DFT results

According to r²SCAN, N-doped Cu at 900 K has a free energy of grain boundary segregation of -0.569 eV, a GB segregation energy at the energetically preferred site of -0.872 eV and a solute-induced volume change ΔV per solute atom of 9.88 Å^3.
According to r2SCAN+rVV10, tetragonal Nd<sub>2</sub>O<sub>2</sub>Te(103) grown on tetragonal BaTiO<sub>3</sub>(210) has a work per unit area to separate the interface into two free surfaces of 1.79 J/m2, a shortest film–substrate distance of 1.95 Å and a dipole-induced potential shift at the interface of 0.267 eV.
According to r2SCAN+rVV10, tetragonal CuMnAs(110) grown on trigonal CaO<sub>2</sub>H<sub>2</sub>(0001) has a shortest film–substrate distance of 2.22 Å and a dipole-induced potential shift at the interface of 2.26 eV.
At the r2SCAN+rVV10 level, fcc Ag(100) grown on monoclinic Y<sub>2</sub>Si<sub>2</sub>O<sub>7</sub>(110) (remark: this method failed a lab check: work of separation) shows a work per unit area to separate the interface into two free surfaces of 0.737 J/m2.
At the r2SCAN+rVV10 with HSE06 band edges level, a monoclinic ZrSe<sub>3</sub>(001)/cubic CeO<sub>2</sub>(110) heterostructure shows an E<sub>v</sub>(ZrSe<sub>3</sub>) - E<sub>v</sub>(CeO<sub>2</sub>) of 0.285 eV and an E<sub>c</sub>(ZrSe<sub>3</sub>) - E<sub>c</sub>(CeO<sub>2</sub>) of -2.25 eV.
According to r2SCAN+rVV10, P63/mmc Zr(0001) on Im-3m V(110), fit 3 has a work per unit area to separate the interface into two free surfaces of 4.17 J/m2, a shortest film–substrate distance of 2.61 Å and a contact potential difference (CPD) of -0.642 eV.
At the HSE06 with spin–orbit coupling level, In0.75Ga0.25As/In0.5Al0.375Ga0.125As on In0.5Al0.5As(001) shows an E<sub>c</sub>(In<sub>0.5</sub>Al<sub>0.375</sub>Ga<sub>0.125</sub>As) - E<sub>c</sub>(In<sub>0.75</sub>Ga<sub>0.25</sub>As) of 0.483 eV, an E<sub>v</sub>(In<sub>0.75</sub>Ga<sub>0.25</sub>As) - E<sub>v</sub>(In<sub>0.5</sub>Al<sub>0.375</sub>Ga<sub>0.125</sub>As) of 0.276 eV, a calculated bandgap of In<sub>0.75</sub>Ga<sub>0.25</sub>As of 0.450 eV and a calculated bandgap of In<sub>0.5</sub>Al<sub>0.375</sub>Ga<sub>0.125</sub>As of 1.21 eV.
According to r2SCAN+rVV10 with HSE06 band edges, Fm-3m Ag(110) on Cc Ga2S3(010) (remark: this method failed a lab check: a barrier's change between two metals on one substrate) has an electron Schottky barrier of 1.21 eV and a hole Schottky barrier of 1.76 eV.
At the r2SCAN+rVV10 level, Fm-3m NdSb(100) on F-43m InP(110) shows a shortest film–substrate distance of 2.63 Å and a dipole-induced potential shift at the interface of -0.551 eV.
At the r2SCAN+rVV10 level, Ag(111) in contact with LiNbO<sub>3</sub>(11−20) (remark: this method failed a lab check: a work of adhesion's change between two substrates) shows a reversible work per unit area to separate the interface into two free surfaces of 0.620 J/m2, an adhesion energy W<sub>ad</sub> (capped at twice the metal's surface energy) of 0.620 J/m2 and an angle of contact of 120 degrees.
According to r2SCAN+rVV10, Pmn21 WTe2(001) on Pm-3m PbTiO3(110) (remark: this method failed a lab check: work of separation) has a work per unit area to separate the interface into two free surfaces of 0.373 J/m2.
At the r2SCAN+rVV10 with HSE06 band edges level, orthorhombic PtSi(100) on rhombohedral Te<sub>4</sub>O<sub>9</sub>(0001) (remark: this method failed a lab check: a barrier's change between two metals on one substrate) shows an electron Schottky barrier of 1.21 eV and a hole Schottky barrier of 2.41 eV.
At the r2SCAN+rVV10 level, cubic YZn(110) grown on cubic C(110) shows a shortest film–substrate distance of 2.04 Å.
According to r2SCAN+rVV10, hexagonal Ti<sub>2</sub>InN(0001) grown on rhombohedral Bi<sub>2</sub>Se<sub>3</sub>(0001) (remark: this method failed a lab check: work of separation) has a work per unit area to separate the interface into two free surfaces of 3.17 J/m2.
At the r2SCAN+rVV10 with HSE06 band edges level, cubic Co<sub>2</sub>MnGa(100) on PbFCl-type LaSF(001) (remark: this method failed a lab check: a barrier's change between two metals on one substrate) shows an electron Schottky barrier of -0.0585 eV and a hole Schottky barrier of 2.41 eV.
According to r2SCAN+rVV10 with HSE06 band edges, a rhombohedral RbTmS<sub>2</sub>(10-14)/orthorhombic As<sub>2</sub>SO<sub>6</sub>(001) heterostructure (remark: 4f levels left out) has an E<sub>v</sub>(RbTmS<sub>2</sub>) - E<sub>v</sub>(As<sub>2</sub>SO<sub>6</sub>) of 2.45 eV and an E<sub>c</sub>(RbTmS<sub>2</sub>) - E<sub>c</sub>(As<sub>2</sub>SO<sub>6</sub>) of -0.0901 eV.